Computed values

compound & symmetry & functional & result \\
\hline
triclinic Sr$_2$TiTaO$_6$ & P-1, triclinic & r²SCAN+U & average Sr Bader charge 1.63 e; average Ti Bader charge 2.09 e; average Ta Bader charge 2.96 e; average O Bader charge -1.38 e \\
ScAgAu3 & Cm & DFT-r2SCAN & average Sc Bader charge 1.69 e; average Ag Bader charge -0.03 e; average Au Bader charge -0.56 e \\